When tetragonal Pt2ZrSe4 (No. 88) is calculated with r2SCAN+rVV10, the modulus of rigidity (G) is 33 GPa and the Young's modulus is 91 GPa.

We ran r2SCAN+rVV10 on Pt5Hf4SnS20 (P2/m) and found that its modulus of rigidity (G) is 30 GPa and its Young's modulus is 73 GPa.

We ran r2SCAN+rVV10 on monoclinic Mg6Be24Se25S5 (No. 6) and found that its modulus of rigidity (G) is 55 GPa and its Young's modulus is 135 GPa.

When monoclinic Cu2In2Se3S (No. 5) is calculated with r2SCAN, the modulus of rigidity (G) is 24 GPa and the Young's modulus is 65 GPa.

When rhombohedral Ti4Mo3 (No. 148) is calculated with r2SCAN, the modulus of rigidity (G) is 46 GPa and the Young's modulus is 125 GPa.

We ran r2SCAN on Gd2MgBe2Si2O10 (P21/c) and found that its modulus of rigidity (G) is 96 GPa and its Young's modulus is 240 GPa.

When orthorhombic CuZnVO4(OH) (No. 19) is calculated with r2SCAN, the modulus of rigidity (G) is 35.4 GPa and the Young's modulus is 86.8 GPa.

We ran r2SCAN on Th2Ir3Al (R-3m) and found that its modulus of rigidity (G) is 48 GPa and its Young's modulus is 132 GPa.

We ran r2SCAN+U on rhombohedral NiGe(BO3)2 (No. 148) and found that its modulus of rigidity (G) is 112 GPa and its Young's modulus is 281 GPa.

When rhombohedral Ta9W (No. 166) is calculated with r2SCAN, the modulus of rigidity (G) is 73 GPa and the Young's modulus is 196 GPa.

When orthorhombic TlAuO2 (No. 74) is calculated with r2SCAN, the modulus of rigidity (G) is 20 GPa and the Young's modulus is 56 GPa.

In the lab, InAs (F-43m) shows a shear modulus of 28 GPa and a Young's modulus of 74 GPa. When rock salt indium arsenide is calculated with r2SCAN, the modulus of rigidity (G) is 33 GPa and the Young's modulus is 86 GPa.